Calculated properties

Crystal & Case & Method & Remark & Shortest bond length Ti-Si [Å] & Longest bond length Ti-Si [Å] & Bond length Ti-O (to the adsorbate) [Å] \\
\hline
clean C54-TiSi2(001) & surface Ti atom (bonded to 7 Si, and to O of the adsorbate; level with the adsorbate-free surface's top heavy atom; one of 2 alike) beside intact adsorbed Mo(CO)6, adsorbed at an areal density of 0.64/nm² & r2SCAN+rVV10 & the thin slab distorts; the surface is metastable, as it has a lower form; at best metastable, as a reacted form is lower & 2.54 & 2.89 & 2.14 \\